Q: What does HSEsol give for AgIn3Sb2Te2 (P-4m2)?
A: The εs is 13.6.

Task: estimate the PBEsol, with the gap widened to HSE06's result for ordered Ba₀.₅Sr₀.₅Zn₂P₂ (P-3m1) (carriers: electrons).
Answer: high-frequency dielectric constant with the band gap corrected to the HSE06 value 10.8 and total (electronic + ionic) dielectric constant with the gap shifted to that of HSE06 20.9

Task: estimate the DFT-r2SCAN result for WYBaKO₆ (F-43m) (temperature: 300).
Answer: largest principal value of the r2SCAN BTE lattice thermal conductivity tensor at 300 K 3.65 W/m·K, r2SCAN-BTE orientationally averaged lattice thermal conductivity at 300 K in the isotopically pure limit 3.66 W/m·K, relative weight of four-phonon processes in the scattering of heat-conducting phonons at 300 K (r2SCAN Boltzmann transport) 19.2 %, phonon mean free path at which the normalized cumulative κL reaches 0.5 (BTE with r2SCAN, T = 300 K) 9.6 nm, lattice thermal conductivity κa at 300 K from r2SCAN BTE calculations 3.65 W/m·K and κ_lat,b (300 K, BTE, r2SCAN) 3.65 W/m·K

Task: estimate the r²SCAN with the coupling to phonons result for Mg4B4O (P-3m1) (spin-orbit: if heavy).
Answer: r2SCAN electronic specific heat coefficient γ, including any spin-orbit correction 7.89 mJ/(mol K²)

Task: estimate the DFT-r2SCAN result for ZnRu₄Si₃ (R-3m).
Answer: average volume per atom 12.5 Å³/atom

Task: estimate the r²SCAN+rVV10 result for NbTiYNaO₆ (P2₁).
Answer: calculated density 5.04 g cm⁻³, formation energy ΔEcp relative to the most competing phases 44 meV/atom, cohesive energy 6.64 eV/atom and DOS at the Fermi level 0.26 per eV per atom

Task: estimate the r²SCAN+rVV10 result for Ag₃YTe₃ (R3m).
Answer: calculated density 6.60 g cm⁻³, formation energy ΔEcp relative to the most competing phases 58 meV/atom and cohesive energy 3.63 eV/atom

Task: estimate the Boltzmann equation in r²SCAN, with N's mass set to 28 result for NbYN₂ (P6₃/mmc) (temperature: 300, mass of: N, mass: 28.0).
Answer: mean relative phonon linewidth at 300 K (BTE, r2SCAN, one element's mass changed) 0.34 %, wave-like tunneling fraction of the lattice thermal conductivity at 300 K from the Boltzmann transport equation in r2SCAN with the mass of one element altered 0.30 %, 4-phonon to total scattering rate ratio τ_4ph⁻¹/τ_tot⁻¹ for heat-carrying modes with one element's mass rescaled (phonon BTE, r2SCAN, 300 K) 2.3 % and κ-weighted median phonon MFP at 300 K with mass substitution on one element (Boltzmann transport, r2SCAN meta-GGA) 56.9 nm

Task: estimate the DFT-r2SCAN result for Zn₃Mn₃GeReN₈ (R3m).
Answer: shear modulus 60 GPa and Young's modulus 158 GPa

Task: estimate the DFT-r2SCAN result for the TcYB₂ (201) surface (Pnma).
Answer: surface energy γ 2.34 J m-2

Task: estimate the DFT-HSE06 result for LaAsF (Cmce).
Answer: calculated Eg^dir 0.56 eV

Task: estimate the r²SCAN+rVV10 result for the Cd₂MgAs₂ (100) surface (I4₁/acd).
Answer: surface energy γ 0.77 J m-2

Task: estimate the DFT-PBEsol result for SnIn₇O₁₂ (R-3).
Answer: room-temperature resistivity 10.3 μΩ cm

Task: estimate the PBEsol+DMFT at 600 K with a fixed double counting result for Ga₈Fe₁₇V₇ (I4mm) (double counting: fixed, bands: pbesol, kelvin: 600).
Answer: sensitivity of the electrical resistivity to a factor-of-ten decrease in the assumed scattering rate 44 % and electronic contribution to the thermal conductivity of the paramagnetic phase at 600 K (DMFT) 6.2 W/m·K

Q: What does DFT-r2SCAN give for CuPt₉CsSiAs₂ (Pmma)?
A: The calculated density is 13.80 g cm⁻³, the formation energy ΔEcp relative to the most competing phases is 17 meV/atom, the cohesive energy is 5.14 eV/atom and the DOS at the Fermi level is 0.49 per eV per atom.

Task: estimate the DFT-r2SCAN result for AlFe₅S₈ (R-3m).
Answer: calculated density 3.82 g cm⁻³, formation energy ΔEcp relative to the most competing phases 16 meV/atom, cohesive energy 4.28 eV/atom and DOS at the Fermi level 0.53 per eV per atom

Q: What does DFT-r2SCAN give for the In₂La₆B (331) surface (Fm-3m)?
A: The surface energy γ is 0.82 J m-2.

Task: estimate the r²SCAN+rVV10 result for the gamma-sulphur (001) surface.
Answer: surface energy γ 0.13 J m-2

Task: estimate the rev-vdW-DF2 result for BiLa₂NaSeS (R3m).
Answer: E_form -1.50 eV/atom

Q: What does DFT-r2SCAN give for chalcopyrite FeAgSe₂?
A: The bulk modulus is 57 GPa.

Q: What does DFT-r2SCAN give for CoAlB₂O₆ (P2₁/c)?
A: The shear modulus is 157 GPa and the Young's modulus is 385 GPa.

Q: What does HSE06, with r²SCAN's spin-orbit correction give for HfO₂ (hafnia) (Pbca) (wavelength: 213, thickness: 1200, diameter: 40, bias: 3, gap: HSE06, bands: semilocal)?
A: The calculated bandgap of the photodiode absorber is 5.65 eV.

Q: What does DFT-r2SCAN give for Ba3GaN3 (P63/m)?
A: The shear modulus is 22 GPa and the Young's modulus is 57 GPa.

Q: What does DFT-PBEsol give for LiSb₃Te₂ (P-3m1)?
A: The bulk modulus is 41 GPa.